Simulation summary

Formula; Case; Theory; Remark; ¹¹⁵In NQCC (C_Q) [MHz]; Electric-field-gradient (EFG) asymmetry η
low-density a-InGaZnO4 (ρ = 5.24 g/cm³); "In atom (bonded to 5 O; to 6 O without the defect; 2.66 Å from the defect) at an O vacancy (charge +2; the missing O was bonded to 2 In and 2 Zn; nearest metals In at 2.4 Å, Zn at 2.4 Å, Zn at 2.5 Å, In at 2.7 Å and Ga at 3.4 Å)"; r2SCAN; "such values missed their lab check, which had only other elements; a learned potential made the glass"; 289; 0.48